First-principles data

Within HSE06, as a correction to r2SCAN+rVV10, the (110) face of Cd4TeSe2S (No. 121) is found to have an ionisation energy by HSE06 at the most stable face of 6.13 eV and an electron affinity by HSE06 of 4.50 eV.
Within HSE06, as a correction to r2SCAN+rVV10, the (100) face of MoOF3 (No. 44) is found to have an ionisation energy by HSE06 at the most stable face of 8.43 eV and an electron affinity by HSE06 of 5.59 eV.